Computed values

Within r²SCAN, Al₂YErO₆ (Pmc2₁, orthorhombic) is found to have a modulus of rigidity of 127 GPa and a Young's modulus (Y) of 318 GPa.